A (0001)-oriented surface of SnIrHf (space group P-62m, No. 189) (terminated by Ir2Sn3 over Hf3Ir) was studied in r2SCAN, where its vacuum work function equals 4.62 eV.
A (10-12)-oriented surface of LaScP2O8 (space group P-3m1, No. 164) (terminated by O over PO3) was studied in r2SCAN, where its perpendicular relaxation of the outermost oxygen atoms away from the slab's central plane equals -0.93 angstrom.
The N–Si complex (NO–SiSc) in bixbyite scandia was studied in r2SCAN, where its charge-state transition level (5+/4+) referenced to the VBM equals -0.03 eV, its charge-state transition level (4+/3+) referenced to the VBM equals 0.54 eV, its charge-state transition level (3+/2+) referenced to the VBM equals 1.09 eV, its charge-state transition level (2+/+) referenced to the VBM equals 1.03 eV, its charge-state transition level (+/0) referenced to the VBM equals 1.42 eV and its charge-state transition level (0/2−) referenced to the VBM equals 4.43 eV.
Within r2SCAN+rVV10, InAsS3 (space group Cmc21, No. 36) is found to have an area-normalized exfoliation energy of 16.3 meV/Å^2, an energy of exfoliation of 38 meV per atom, an exfoliation energy E_exf referenced to a more stable stacking sequence of 17.3 meV/Å^2 and a monolayer ionization energy of 6.02 eV.
Within r2SCAN with HSE06 band edges, a Si-on-Se antisite (SiSe) in Cu2SiSe3 (space group Cc, No. 9) (Wyck. 4a, frac. coords. 0.39 0.08 0.14, most defect-favoring growth limit) (remark: further charges may be stable) is found to have a defect formation energy at the valence band maximum (q = -2) of 3.15 eV.
A missing S atom (VS) in sphalerite (zinc sulphide) was studied in HSE06 (remark: shallow levels aren't counted), where its max. stable charge state equals 2 e and its lowest stable charge state equals -2 e.
A (010)-oriented surface of orthorhombic Ruddlesden–Popper La4310 (space group Cmce, No. 64) (terminated by O over La) was studied in r2SCAN, where its mean in-plane tensile surface stress equals 2.4 N/m.
F on O's site in Y3ONS2 (space group C2/m) was studied in HSE06 (remark: further charges may be stable), where its charge-state transition level (+/0) referenced to the VBM equals 3.16 eV and its charge-state transition level (+/0) under the CBM equals 0.07 eV.
Within r2SCAN+rVV10 with HSE06 band edges, O on Te's site in pyrite-type MgTe2 (space group Pa-3) (in the growth that favours it most) is found to have a defect formation energy at the valence band maximum (q = 0) of 3.21 eV, a defect formation energy at the valence band maximum (q = -1) of 3.59 eV and a defect formation energy at the valence band maximum (q = -2) of 4.47 eV.
A (100)-oriented surface of RuSi2 (space group Cmce, No. 64) (terminated by Ru over 4 Si, from the bulk band edges) was studied in HSE06, where its E_vac − E_VBM equals 4.42 eV.
Within r2SCAN with HSE06 band edges, Eu on the Sb site in lapieite (CuNiSbS3) is found to have a charge-state transition level (0/−) referenced to the VBM of 0.81 eV and a charge-state transition level (0/−) under the CBM of 0.61 eV.
Within r2SCAN, the (010) surface of KAuO2 (space group Pmmm) (ending in half a plane of K over AuO2) is found to have a mean in-plane tensile surface stress of -0.4 N/m.